Calculated properties

Compound	Space group	Case	Functional	Remark	Result
TaWC2	Pmm2	(001) plane strained biaxially by +1%	PET-OMAD-S (machine-learned potential)	-	E_strained − E_unstrained 4.483 meV/atom; direction-averaged in-plane stress σip (positive for tension) 6.329 GPa
LaYTa2O8	P2	(001) plane strained biaxially by +0.8%	SevenNet-l3i5 (machine-learned potential)	-	E_strained − E_unstrained 1.012 meV/atom; direction-averaged in-plane stress σip (positive for tension) 1.488 GPa
beta-nickel monoaluminide	-	-2.4% strain along the [001] axis, no transverse cell relaxation	EAM (force field)	-	E_strained − E_unstrained 4.430 meV/atom; longitudinal stress in uniaxial tension (+) or compression (−) -5.554 GPa
gamma-germanium monotelluride	-	(001) plane strained biaxially by +2%	rev-vdW-DF2	-	E_strained − E_unstrained 5.142 meV/atom; direction-averaged in-plane stress σip (positive for tension) 1.439 GPa
SrCa3Hg2Sn2	P-4m2	+3% uniaxial strain along [001], other dimensions held	PBE	doubtful	E_strained − E_unstrained 5.525 meV/atom
MgZn5O6	Cm	-1.2% strain applied along the [100] axis	rigid-ion Morse (force field)	-	E_strained − E_unstrained 0.521 meV/atom; longitudinal stress in uniaxial tension (+) or compression (−) -1.189 GPa
brownmillerite Sr2In2O5	Ima2	+0.8% uniaxial strain along [100]	MACE-MPA-0 (machine-learned potential)	-	E_strained − E_unstrained 0.285 meV/atom; longitudinal stress in uniaxial tension (+) or compression (−) 0.711 GPa
B3 beryllium selenide	-	-3.6% strain along the [111] axis, no transverse cell relaxation	GFN1-xTB (tight binding)	-	E_strained − E_unstrained 14.98 meV/atom; longitudinal stress in uniaxial tension (+) or compression (−) -8.063 GPa